Computed values

Within r2SCAN, a Ga atom (bonded to 5 O; 3.92 Å from the defect) at an O vacancy holding one H (charge +1; as H on metal; the missing O was bonded to 2 Ga and 1 Zn; nearest metals Ga at 1.6 Å, Zn at 1.9 Å, Ga at 2.1 Å, Zn at 3.4 Å and Zn at 3.7 Å) in amorphous Ga-Zn oxide (Ga:Zn = 2:1) (remark: not checked against measurements; a learned potential made the glass; without the cell's charged background, about 0.2 eV higher per unit of positive charge; with the core hole its sign may differ) is found to have an initial-state Ga 1s core-level shift (CLS) from the mean Ga binding energy in the defect-free film of -0.49 eV and a defect-induced initial-state shift in the Ga 1s binding energy of the same atom of -0.32 eV. A Ga atom (with a share of the trapped electrons; neighbours O at 1.80, 1.83, 1.85 and 1.88 Å; nearest metal Ga at 2.90 Å; 2.29 Å from the defect) at an O vacancy (charge 0; the missing O was bonded to 4 Ga; nearest metals Ga at 2.0 Å, Ga at 2.1 Å, Ga at 2.3 Å, Ga at 2.3 Å and Ga at 3.1 Å) in glassy Ga<sub>2</sub>O<sub>3</sub> was studied in r2SCAN (remark: not checked against measurements; a learned potential made the glass; with the core hole its sign may differ), where its initial-state Ga 1s core-level shift (CLS) from the mean Ga binding energy in the defect-free film equals 0.21 eV and its defect-induced initial-state shift in the Ga 1s binding energy of the same atom equals 0.34 eV. Within r2SCAN, a Ga atom (bonded to 5 O; 3.36 Å from the defect) at an O vacancy (charge 0; the missing O was bonded to 1 In and 2 Ga; nearest metals Ga at 1.6 Å, In at 1.7 Å, Ga at 1.9 Å, Ga at 3.0 Å and Ga at 3.4 Å) in amorphous In-Ga-O with In:Ga = 1:2 (remark: not checked against measurements; a learned potential made the glass; with the core hole its sign may differ) is found to have an initial-state Ga 1s core-level shift (CLS) from the mean Ga binding energy in the defect-free film of -0.30 eV and a defect-induced initial-state shift in the Ga 1s binding energy of the same atom of -0.14 eV. Within r2SCAN, a Ga atom (bonded to 4 O; 2.71 Å from the defect) at an O vacancy (charge +2; the missing O was bonded to 3 Ga; nearest metals Ga at 2.0 Å, Ga at 2.1 Å, Ga at 2.7 Å, Ga at 2.7 Å and Zn at 3.2 Å) in amorphous Ga-Zn-O with Ga:Zn = 5:1 (remark: not checked against measurements; a learned potential made the glass; without the cell's charged background, about 0.2 eV higher per unit of positive charge; with the core hole its sign may differ) is found to have an initial-state Ga 1s core-level shift (CLS) from the mean Ga binding energy in the defect-free film of -0.29 eV and a defect-induced initial-state shift in the Ga 1s binding energy of the same atom of 0.09 eV.